Computed values

Q: What does DFT-r2SCAN give for GaO (space group Pbca) (no spin)?
A: The density is 4.97 g/cm³ and the cohesive energy is 4.61 eV/atom.

Q: What does DFT-r2SCAN give for rhombohedral Sr2CrRuO6 (space group R-3)?
A: The density is 6.02 g/cm³, the energy above competing phases is -48 meV/atom and the cohesive energy is 5.47 eV/atom.

Task: estimate the DFT-r2SCAN result for orthorhombic NbAu7 (space group Pmmm).
Answer: density 17.27 g/cm³, cohesive energy 3.81 eV/atom and states at Fermi level 0.424 per eV per atom

Task: estimate the r2SCAN+U+rVV10 result for FeSnSe2O6 (space group P-1).
Answer: density 5.07 g/cm³ and energy above competing phases 75 meV/atom

Q: What does r2SCAN+rVV10 give for tetragonal IrO(NO3)2 (space group P4_1)?
A: The density is 4.15 g/cm³, the energy above competing phases is 71 meV/atom and the cohesive energy is 4.08 eV/atom.

Q: What does DFT-r2SCAN give for Sc2Re (space group Cmcm)?
A: The density is 7.70 g/cm³, the energy above competing phases is 250 meV/atom, the cohesive energy is 5.14 eV/atom and the states at Fermi level is 0.98 per eV per atom.

Task: estimate the r2SCAN+rVV10 result for monoclinic CrRuTe3 (space group Pm).
Answer: density 7.61 g/cm³, energy above competing phases 84 meV/atom, cohesive energy 3.93 eV/atom and states at Fermi level 0.25 per eV per atom

Task: estimate the DFT-r2SCAN result for MnCoAl (space group Imma).
Answer: density 5.84 g/cm³, cohesive energy 4.09 eV/atom and states at Fermi level 0.632 per eV per atom

Task: estimate the r2SCAN+U result for orthorhombic CrMo2O6 (space group Pnnm).
Answer: density 5.74 g/cm³, energy above competing phases 10 meV/atom and states at Fermi level 0.02 per eV per atom

Task: estimate the DFT-r2SCAN result for triclinic Al2MoO5 (space group P-1).
Answer: density 4.51 g/cm³, energy above competing phases 57 meV/atom and cohesive energy 6.18 eV/atom

Q: What does DFT-r2SCAN give for trigonal FeGaGe2 (space group P-3m1)?
A: The density is 6.00 g/cm³, the energy above competing phases is 30 meV/atom, the cohesive energy is 3.84 eV/atom and the states at Fermi level is 0.20 per eV per atom.

Task: estimate the DFT-r2SCAN result for triclinic Li3CoFeS4 (space group P1).
Answer: density 2.66 g/cm³, energy above competing phases 65 meV/atom and cohesive energy 3.86 eV/atom